Task: estimate the r²SCAN result for Mg$_{14}$CrGa (space group No. 187).
Answer: largest spin moment within a sphere 4.09 μB

Q: What does r²SCAN give for nickel monophosphide (space group No. 36)?
A: The mean Bader charge (Ni) is 0.24 e and the mean Bader charge (P) is -0.24 e.

Q: What does r²SCAN give for Cu$_{3}$AsSe$_{2}$S$_{2}$ (space group No. 42)?
A: The field gradient Vzz (As) is -2.64 ×10²¹ V/m², the field gradient's asymmetry (As) is 0.41, the quadrupole coupling size (As) is 19.9 MHz, the highest NQR line (As) is 10.2 MHz, the field gradient Vzz (Se) is 43.0 ×10²¹ V/m² and the field gradient's asymmetry (Se) is 0.15.

Task: estimate the r²SCAN+rVV10 result for K$_{4}$HCl$_{2}$F (space group No. 10).
Answer: electrons per atom (filled shells, K 3p) 6.0, band centre from the valence band top (filled shells, K 3p) -12.54 eV, electrons per atom (filled shells, H 1s) 1.6, band centre from the valence band top (filled shells, H 1s) -0.17 eV, electrons per atom (filled shells, Cl 3p) 5.8 and band centre from the valence band top (filled shells, Cl 3p) -2.14 eV

Q: What does r²SCAN give for Li3NpSn2S6 (space group C2/m)?
A: The states at the Fermi level is 0.31 per eV per atom.

Task: estimate the r²SCAN result for BaCu2P4 (space group Fddd).
Answer: electrons per atom (filled shells, Ba 5p) 6.0, band centre from the Fermi level (filled shells, Ba 5p) -13.69 eV, electrons per atom (filled shells, Cu 3d) 9.7, band centre from the Fermi level (filled shells, Cu 3d) -3.56 eV, electrons per atom (filled shells, P 3p) 3.9 and band centre from the Fermi level (filled shells, P 3p) -4.42 eV

Task: estimate the r²SCAN result for La$_{2}$TiS$_{5}$ (space group No. 62).
Answer: band centre from the valence band top (filled shells, S 3p) -2.76 eV

Task: estimate the r²SCAN result for CaPtP (space group No. 198).
Answer: states at Fermi level with spin-orbit coupling 0.18 per eV per atom and cohesive energy with spin-orbit coupling 4.77 eV/atom